formula	system	theory	remark	result
amorphous indium gallium oxide with an atomic In:Ga ratio of 3:1	Ga atom (with a share of the trapped electrons; neighbours O at 1.88, 1.90 and 1.95 Å; nearest metal In at 2.61 Å; 2.33 Å from the defect) at interstitial H (charge -1; as a hydroxyl; nearest metals Ga at 2.3 Å, In at 2.4 Å, Ga at 2.6 Å, In at 2.6 Å and In at 3.4 Å)	LAK on r2SCAN geometries	such values missed their lab check; a learned potential made the glass; it may ionize in a larger cell; metals trap two of the electrons, and in HSE06 such forms are almost never as stable as charge +1; the sign means little, as η is near 1	⁷¹Ga quadrupolar coupling constant C_Q 17.8 MHz; quadrupole asymmetry parameter η 0.97
amorphous 2:1:2 indium-gallium-zinc oxide	Ga atom (bonded to 4 O; 3.26 Å from the defect) at an O vacancy holding one H (charge -1; as H on metal; the missing O was bonded to 3 In and 1 Zn; nearest metals In at 1.8 Å, In at 2.2 Å, Zn at 2.2 Å, In at 2.3 Å and Zn at 3.7 Å)	HSE06 on r2SCAN geometries	such values missed their lab check; a learned potential made the glass; it may ionize in a larger cell; metals trap two of the electrons, and in HSE06 such forms are almost never as stable as charge +1	⁷¹Ga quadrupolar coupling constant C_Q 13.5 MHz
amorphous indium gallium oxide with an atomic In:Ga ratio of 1:1	Ga atom (bonded to 4 O; to 5 O without the defect; 2.15 Å from the defect) at an O vacancy holding one H (charge +1; as H on metal; the missing O was bonded to 1 In and 2 Ga; nearest metals Ga at 1.6 Å, In at 2.1 Å, Ga at 2.1 Å, In at 3.5 Å and Ga at 3.7 Å)	r2SCAN meta-GGA	such values missed their lab check; a learned potential made the glass	⁷¹Ga quadrupolar coupling constant C_Q -10.5 MHz; quadrupole asymmetry parameter η 0.09
amorphous-phase Ga2O3	Ga atom (neighbours O at 1.85, 1.87, 2.00 and 2.30 Å; H at 1.58 Å; nearest metal Ga at 3.00 Å; 1.58 Å from the defect) at an O vacancy holding two H (charge 0; as two H on metals; the missing O was bonded to 3 Ga; nearest metals Ga at 1.8 Å, Ga at 1.9 Å, Ga at 2.0 Å, Ga at 2.8 Å and Ga at 3.2 Å)	LAK on r2SCAN geometries	such values missed their lab check; a learned potential made the glass	⁷¹Ga quadrupolar coupling constant C_Q 38.8 MHz; quadrupole asymmetry parameter η 0.50
amorphous indium gallium oxide with an atomic In:Ga ratio of 1:5	Ga atom (with a share of the trapped electrons; neighbours O at 1.88 and 1.92 Å; H at 1.84 Å; nearest metal In at 2.62 Å; 1.84 Å from the defect) at an O vacancy holding one H (charge -1; as H on metal; the missing O was bonded to 3 Ga; nearest metals Ga at 1.9 Å, Ga at 2.1 Å, Ga at 2.2 Å, Ga at 3.2 Å and Ga at 3.3 Å)	LAK on r2SCAN geometries	such values missed their lab check; a learned potential made the glass; metals trap two of the electrons, and in HSE06 such forms are almost never as stable as charge +1; the sign means little, as η is near 1	⁷¹Ga quadrupolar coupling constant C_Q -24.9 MHz; quadrupole asymmetry parameter η 0.98
amorphous InGaZnO4 cooled from the melt at 3 K/ps	Ga atom (bonded to 4 O; 2.92 Å from the defect) at interstitial H (charge +1; as a hydroxyl; nearest metals Ga at 2.5 Å, In at 2.7 Å, Ga at 2.9 Å, In at 3.1 Å and Zn at 3.1 Å)	LAK on r2SCAN geometries	such values missed their lab check; a learned potential made the glass	⁷¹Ga quadrupolar coupling constant C_Q 20.2 MHz
amorphous In-Ga-Zn oxide (In:Ga:Zn = 1:4:1)	Ga atom (with a share of the trapped electrons; neighbours O at 1.88, 1.95 and 1.97 Å; nearest metal In at 2.91 Å; 1.35 Å from the defect) at an O vacancy with one H 2.6 Å away (charge -1; as H on metal; the missing O was bonded to 1 In and 2 Ga; the metals nearest to the vacant site are Ga at 1.4 Å, In at 1.9 Å, Ga at 2.1 Å, Zn at 3.1 Å and Ga at 3.4 Å)	r2SCAN meta-GGA	such values missed their lab check; a learned potential made the glass; metals trap two of the electrons, and in HSE06 such forms are almost never as stable as charge +1	⁷¹Ga quadrupolar coupling constant C_Q -21.1 MHz; quadrupole asymmetry parameter η 0.48
amorphous gallium zinc oxide with an atomic Ga:Zn ratio of 1:1	Ga atom (bonded to 4 O; 2.07 Å from the defect) at an O vacancy (charge +2; the missing O was bonded to 2 Ga and 1 Zn; nearest metals Ga at 2.0 Å, Ga at 2.1 Å, Zn at 2.5 Å, Ga at 3.3 Å and Ga at 3.4 Å)	r2SCAN meta-GGA	such values missed their lab check; a learned potential made the glass	⁷¹Ga quadrupolar coupling constant C_Q -18.7 MHz; quadrupole asymmetry parameter η 0.77
amorphous indium gallium oxide with an atomic In:Ga ratio of 1:2	Ga atom (bonded to 4 O; to 5 O without the defect; 2.23 Å from the defect) at an O vacancy holding one H (charge -1; as H on metal; the missing O was bonded to 1 In and 3 Ga; nearest metals Ga at 1.7 Å, Ga at 1.9 Å, Ga at 2.2 Å, In at 2.5 Å and Ga at 3.4 Å)	HSE06 on r2SCAN geometries	such values missed their lab check; a learned potential made the glass; it may ionize in a larger cell; metals trap two of the electrons, and in HSE06 such forms are almost never as stable as charge +1	⁷¹Ga quadrupolar coupling constant C_Q 21.1 MHz
amorphous 2:3:1 indium-gallium-zinc oxide	Ga atom (bonded to 5 O; 3.63 Å from the defect) at interstitial H (charge -1; as a hydroxyl; nearest metals Ga at 2.4 Å, Zn at 2.6 Å, In at 2.8 Å, Ga at 3.0 Å and Ga at 3.1 Å)	HSE06 on r2SCAN geometries	such values missed their lab check; a learned potential made the glass; metals trap two of the electrons, and in HSE06 such forms are almost never as stable as charge +1; includes a lasting rearrangement of the glass; the sign means little, as η is near 1	⁷¹Ga quadrupolar coupling constant C_Q -25.8 MHz
amorphous Ga-Zn oxide (Ga:Zn = 2:1)	Ga atom (bonded to 4 O; 3.65 Å from the defect) at an O vacancy (charge +2; the missing O was bonded to 2 Ga and 1 Zn; nearest metals Ga at 2.3 Å, Zn at 2.3 Å, Ga at 2.4 Å, Ga at 3.1 Å and Ga at 3.4 Å)	r2SCAN meta-GGA	such values missed their lab check; a learned potential made the glass	⁷¹Ga quadrupolar coupling constant C_Q 20.9 MHz; quadrupole asymmetry parameter η 0.56
amorphous 1:2:1 indium-gallium-zinc oxide	Ga atom (bonded to 5 O; 3.19 Å from the defect) at interstitial H (charge -1; as H on metal; nearest metals Ga at 1.5 Å, Zn at 2.3 Å, Ga at 3.1 Å, Ga at 3.2 Å and Ga at 3.2 Å)	r2SCAN meta-GGA	such values missed their lab check; a learned potential made the glass; usually not the lowest form at this charge; the sign means little, as η is near 1	⁷¹Ga quadrupolar coupling constant C_Q -9.8 MHz; quadrupole asymmetry parameter η 0.91